First-principles data

formula	space group	case	method	surface energy γ [J m⁻²]
(11-1) Ir1 O6 Sc1 Sr2 surface	C2/m, #12	-	DFT-r2SCAN	1.34
ScRh3	Pm-3m	(111) surface	r2SCAN+rVV10	2.32
(001) Be1 N2 Ti4 surface	Cmcm, #63	-	DFT-r2SCAN	2.65
Ba2MgAsP	C2/m	(10-1) surface	DFT-r2SCAN	0.61
(10-11) Ba2 Cl1 Cu1 O2 surface	R-3m, #166	-	r2SCAN+rVV10	0.70
(210) TiNiSi-type LaPtSn surface	Pnma, #62	-	r2SCAN+rVV10	1.17
(221) Be1 C7 Si4 V20 surface	Cmm2, #35	-	DFT-r2SCAN	3.07
(103) Au1 P3 Pr2 surface	Pnma, #62	-	DFT-r2SCAN	0.86
Pd2Cu5	C2/c	(201) surface	DFT-r2SCAN	1.48
(131) C5 Hf1 Zr5 surface	Cm, #8	-	DFT-r2SCAN	1.85
(02-21) Ta6 Zn7 surface	R-3m, #166	-	DFT-r2SCAN	2.43
(100) Ag1 Sc1 Sn2 surface	P4/mmm, #123	-	DFT-r2SCAN	0.70
CuTaF6	R-3	(11-26) surface	r2SCAN+rVV10	0.30
(100) Al1 In7 Se20 surface	Cm, #8	-	r2SCAN+rVV10	0.19
(101) C12 Cd11 K1 N24 surface	C2/m, #12	-	DFT-r2SCAN	0.36
Ac3InSe6	Cmc21	(221) surface	r2SCAN+rVV10	0.60
(001) C1 Re2 Si1 Y1 surface	Cmcm, #63	-	r2SCAN+rVV10	2.56
(100) Ge1 Ni5 P1 surface	P4/mmm, #123	nonmagnetic calculation	DFT-PBEsol	1.97
(100) Ca1 O6 Sr1 Ti2 surface	Pmc21, #26	-	DFT-r2SCAN	1.24
(110) Br8 Sn1 Tl6 surface	Fm-3m, #225	-	r2SCAN+rVV10	0.22
HfNb2Mo	Immm	(114) surface	DFT-r2SCAN	2.50
β-Tl3VO4	Imm2	(110) surface	DFT-r2SCAN	0.26
(116) ThCr2Si2-type SmCo2Si2 surface	-	nonmagnetic calculation	DFT-PBEsol	2.04
(001) Ir1 La2 Ni2 surface	Immm, #71	nonmagnetic calculation	r2SCAN+rVV10	1.15